First-principles data

According to LAK on r²SCAN geometries, an O atom (bonded to 2 In, 1 Ga and 1 Zn; 3.20 Å from the defect) at interstitial H (charge +1; as a hydroxyl; nearest metals Zn at 2.5 Å, In at 2.6 Å, Zn at 2.6 Å, In at 2.8 Å and In at 3.0 Å) in a-InGaZnO4 at a low density of 4.75 g/cm³ (remark: such values missed their lab check; a learned potential made the glass) has a C_Q (e²qQ/h) of ¹⁷O of -1.61 MHz.